We ran r²SCAN on tetragonal LaPt2AuSi in P4/nmm and found that its L* (CIELAB colour) is 68, its CIELAB a* is 6, its b* (CIELAB color) is -4 and its CIE 1976 a,b chroma is 7.
We ran r²SCAN+rVV10 on La3As2Te in P-3m1 and found that its La 5d PDOS per atom integrated over occupied states is 2.0, its La 4f PDOS per atom integrated over occupied states is 0.2, its E_F-referenced center of mass of the occupied La 4f partial DOS is -2.27 eV, its As 4s PDOS per atom integrated over occupied states is 1.5, its E_F-referenced center of mass of the occupied As 4s partial DOS is -10.45 eV and its As 4p PDOS per atom integrated over occupied states is 3.8.
When trigonal Zr3TaAl2C2 in P3m1 is calculated with r²SCAN, the bulk modulus B_0 is 147 GPa.
When triclinic SrCa7Mn6Al2O20 in P1 is calculated with HSE, the calculated smallest direct gap is 2.22 eV.
When monoclinic Fr2Rb3H5 in C2/m is calculated with r²SCAN+rVV10, the volume is 29 Å^3/atom.
We ran r²SCAN on rhombohedral BiRhF6 in R-3 and found that its single-crystal elastic constant C15 is -8.3 GPa.
When tetragonal NiRh3In4 in I4/mmm is calculated with r²SCAN, the V_zz(Ni) is 0.32 ×10²¹ V/m², the electric field gradient asymmetry η at the nickel nucleus is 0.00, the magnitude of the Ni quadrupole coupling constant is 1.27 MHz, the highest pure quadrupole resonance frequency of nickel is 0.634 MHz, the V_zz(In) is -2.26 ×10²¹ V/m² and the electric field gradient asymmetry η at the indium nucleus is 0.11.
When Pt2CuGe in Fmmm is calculated with r²SCAN, the Im ε_inter at ħω = 3 eV is 15 and the Im ε_inter at ħω = 5 eV is 8.6.
When Ca[B(OH)4]2 in P-1 is calculated with r²SCAN+rVV10 shifted to the HSE06 gap, the direct-transition absorption onset at α = 1 × 10⁴ cm⁻¹ is 8.11 eV, the calculated optical absorption onset relative to E_g is 0.37 eV, the direct-transition absorption onset at α = 10 × 10⁴ cm⁻¹ is 9.04 eV, the direct absorption coefficient at 589 nm is 0.00 per μm and the ideal solar cell efficiency η (thickness L = 0.5 μm, direct absorption) is 0.0 %.
When K4AuBr2Cl in P2/m is calculated with r²SCAN+rVV10, the electron effective mass m_e* along the b direction is 0.32 m_e, the effective electron mass at 15° to the [10−1] direction is 1.1 m_e and the effective electron mass at 15° to the [101] direction is 3.4 m_e.
We ran r²SCAN on orthorhombic TiAs2 (titanium diarsenide) in Pnnm and found that its g(E_F) is 0.18 per eV per atom.
When MgInF3 in C2/m is calculated with r²SCAN+rVV10, the in-plane electron effective mass is 0.52 m_e, the m*_DOS (electrons) is 1.8 m_e, the effective conduction band density of states (300 K) is 6.3e+19 per cm³, the energy difference between the first and second conduction bands is 0.50 eV, the m_h* is 1.5 m_e and the hole effective mass parallel to the layers is 1.1 m_e.
We ran r²SCAN+rVV10 on C6H12N2S4 in C2/m and found that its C 2p PDOS per atom integrated over occupied states is 2.9, its occupied C 2p band center relative to the valence band maximum is -5.78 eV, its H 1s PDOS per atom integrated over occupied states is 0.6, its occupied H 1s band center relative to the valence band maximum is -5.84 eV, its N 2p PDOS per atom integrated over occupied states is 3.3 and its occupied N 2p band center relative to the valence band maximum is -4.24 eV.
When tetragonal Hf2In3 in P4/m is calculated with r²SCAN, the 5d-projected local density of states at the Fermi level per eV per hafnium atom is 0.82, the 5s-projected local density of states at the Fermi level per eV per indium atom is 0.037 and the 5p-projected local density of states at the Fermi level per eV per indium atom is 0.16.
We ran r²SCAN on orthorhombic Au6ZnAl2 in Fmmm and found that its unscreened Drude plasma energy is 8.19 eV, its plasmonic quality factor −ε_1/ε_2 at 633 nm is 1.5, its solar absorptivity of the opaque material is 21 %, its luminous transmittance of a 10 nm thick film is 29 %, its width of the hyperbolic region is 0.00 eV and its avg. Im ε_inter for λ from 800 to 2500 nm is 29.
We ran r²SCAN on orthorhombic Zr2RhZn in Amm2 and found that its reflectivity at 450 nm is 47 %, its reflectivity at 550 nm is 55 %, its reflectivity at 633 nm is 59 % and its reflectivity at 650 nm is 60 %.
We ran r²SCAN on orthorhombic CaNi2In5 in Immm and found that its volume is 21 Å^3/atom.
We ran r²SCAN+rVV10 shifted to the HSE06 gap on rhombohedral Rb4Np3PuS8 in R-3m and found that its refractive index perpendicular to the c axis at 589 nm is 3.16 and its RI at 589 nm (along c) is 2.21.
When trigonal Rb3Ca2PbBr9 in P-3m1 is calculated with r²SCAN+rVV10 shifted to the HSE06 gap, the direct-transition absorption onset at α = 1 × 10⁴ cm⁻¹ is 5.06 eV, the calculated optical absorption onset relative to E_g is 0.23 eV, the direct-transition absorption onset at α = 10 × 10⁴ cm⁻¹ is 5.14 eV, the direct absorption coefficient at 589 nm is 0.00 per μm and the ideal solar cell efficiency η (thickness L = 0.5 μm, direct absorption) is 0.0 %.
We ran r²SCAN on orthorhombic Gd3Ir in Pnma and found that its formation energy per atom is -0.5 eV per atom.
We ran r²SCAN on Zr2CSb in R-3m and found that its mean Bader charge on zirconium atoms is 1.65 e, its mean Bader charge on carbon atoms is -2.23 e and its mean Bader charge on antimony atoms is -1.08 e.
When tetragonal SrIrSn2Ge in I4mm is calculated with r²SCAN, the volume is 24 Å^3/atom.
When CrRuGa in I4mm is calculated with r²SCAN, the net magnetic moment μ is 0.0 μ_B/atom.
When CsBe2PH2 in Cmcm is calculated with r²SCAN shifted to the HSE06 gap, the long-wavelength index of refraction is 2.07, the ε_inf is 4.30, the n at 589 nm is 2.16, the birefringence in the long-wavelength limit is 0.084, the birefringence (λ = 589 nm) is 0.106 and the Abbe number is 17.